1. amorphous Ga-Zn oxide (Ga:Zn = 1:5), Zn atom (bonded to 4 O; 2.61 Å from the defect) at interstitial H (charge +1; as a hydroxyl; nearest metals Zn at 2.4 Å, Zn at 2.6 Å, Zn at 2.6 Å, Zn at 2.6 Å and Zn at 2.7 Å): LAK on r²SCAN geometries (remark: such values missed their lab check; a learned potential made the glass) C_Q(⁶⁷Zn) 21.3 MHz
2. amorphous In-Zn mixed oxide with a molar In-to-Zn ratio of 1:3, Zn atom (neighbours O at 1.95, 1.97 and 2.03 Å; H at 1.64 Å; nearest metal Zn at 2.82 Å; 1.64 Å from the defect) at an O vacancy holding one H (charge -1; as H on metal; the missing O was bonded to 2 In and 2 Zn; nearest metals Zn at 1.8 Å, In at 2.0 Å, In at 2.3 Å, Zn at 2.4 Å and Zn at 3.3 Å): LAK on r²SCAN geometries (remark: such values missed their lab check; a learned potential made the glass; it may ionize in a larger cell; metals trap two of the electrons, and in HSE06 such forms are almost never as stable as charge +1) C_Q(⁶⁷Zn) 18.5 MHz, quadrupole asymmetry parameter η 0.61
3. amorphous InGaZnO<sub>4</sub> (a-InGaZnO<sub>4</sub>), Zn atom (bonded to 4 O; 2.10 Å from the defect) at interstitial H (charge -1; as a hydroxyl; nearest metals Zn at 2.1 Å, Ga at 2.4 Å, In at 2.5 Å, Zn at 2.6 Å and Zn at 2.7 Å): LAK on r²SCAN geometries (remark: such values missed their lab check; a learned potential made the glass; metals trap two of the electrons, and in HSE06 such forms are almost never as stable as charge +1; includes a lasting rearrangement of the glass) C_Q(⁶⁷Zn) 21.4 MHz
4. amorphous In-Ga-Zn-O (In:Ga:Zn = 2:2:1), Zn atom (bonded to 3 O; to 4 O without the defect; 3.20 Å from the defect) at interstitial H (charge -1; as a hydroxyl; nearest metals Ga at 2.7 Å, Zn at 2.7 Å, In at 2.9 Å, In at 2.9 Å and In at 3.1 Å): HSE06 on r²SCAN geometries (remark: such values missed their lab check; a learned potential made the glass; metals trap two of the electrons, and in HSE06 such forms are almost never as stable as charge +1) C_Q(⁶⁷Zn) 19.7 MHz
5. amorphous In-Zn mixed oxide with a molar In-to-Zn ratio of 1:1, Zn atom (bonded to 4 O; to 5 O without the defect; 3.07 Å from the defect) at an O vacancy (charge +2; the missing O was bonded to 1 In and 3 Zn; nearest metals Zn at 1.9 Å, In at 2.1 Å, Zn at 2.2 Å, Zn at 3.1 Å and Zn at 3.2 Å): DFT (r2SCAN) (remark: such values missed their lab check; a learned potential made the glass) C_Q(⁶⁷Zn) -35.9 MHz, quadrupole asymmetry parameter η 0.38
6. amorphous In-Ga-Zn-O (In:Ga:Zn = 1:3:2), Zn atom (bonded to 4 O; 3.35 Å from the defect) at interstitial H (charge -1; as H on metal; nearest metals Ga at 1.5 Å, Zn at 2.6 Å, Ga at 3.0 Å, Ga at 3.0 Å and Ga at 3.1 Å): HSE06 on r²SCAN geometries (remark: such values missed their lab check; a learned potential made the glass; usually not the lowest form at this charge) C_Q(⁶⁷Zn) 21.6 MHz
7. amorphous Ga-Zn mixed oxide with a molar Ga-to-Zn ratio of 1:1, Zn atom (bonded to 5 O at 1.94 to 2.33 Å), defect-free, quenched sample 2: r²SCAN with semicore states (remark: such values missed their lab check; a learned potential made the glass) C_Q(⁶⁷Zn) 36.2 MHz
8. amorphous In-Ga-Zn-O (In:Ga:Zn = 3:1:1), Zn atom (bonded to 4 O at 1.97 to 2.05 Å), defect-free, quenched sample 3: r²SCAN with semicore states (remark: such values missed their lab check; a learned potential made the glass) C_Q(⁶⁷Zn) -10.8 MHz